Q: What does GGA-PBE give for antiperovskite Sr<sub>3</sub>SnO (Pm-3m) (-3% uniaxial deformation along [110], cell otherwise fixed)?
A: The frequency of the lowest Γ-point optical mode (negative values denote imaginary frequencies) is 75.74 1/cm.

Q: What does PET-OMat-S+D3(BJ) (machine-learned potential) give for Ga<sub>4</sub>SeS<sub>3</sub> (P3m1) ((0001) in-plane biaxial strain of +1.5%)?
A: The frequency of the lowest Γ-point optical mode (negative values denote imaginary frequencies) is 21.26 1/cm.